First-principles data

| compound | system | method | remark | average inverse relaxation time for phonon-defect scattering at 2 THz (force-constant change ΔK only) [ns⁻¹] | average inverse relaxation time for phonon-defect scattering at 3 THz (force-constant change ΔK only) [ns⁻¹] | average inverse relaxation time for phonon-defect scattering at 4 THz (force-constant change ΔK only) [ns⁻¹] | average inverse relaxation time for phonon-defect scattering at 6 THz (force-constant change ΔK only) [ns⁻¹] | average inverse relaxation time for phonon-defect scattering at 8 THz (force-constant change ΔK only) [ns⁻¹] | average inverse relaxation time for phonon-defect scattering at 12 THz (force-constant change ΔK only) [ns⁻¹] |
|---|---|---|---|---|---|---|---|---|---|
| beta-CSi | Fe(C), charge +2, 2 unpaired electrons, Fe relaxed off the site, like an interstitial beside a vacancy, no free-carrier scattering, 1e20 defects/cm³ | PBEsol (partly with r²SCAN force constants) + T-matrix and Boltzmann transport | the same calculation in r2SCAN missed its lab check on dopants that give free carriers; the defect's scattering is probably a little low; leaves out scattering by the defect's spin or reorientation; from a small supercell, whose images affect the defect strongly; rough, as it relaxed to another structure than r2SCAN's; that move may be an artifact of one k-point; rough, as its distortion may be an artifact of one k-point; sensitive to a small gap between the defect's levels | 1.1 | 9.7 | 100 | 130 | 170 | 170 |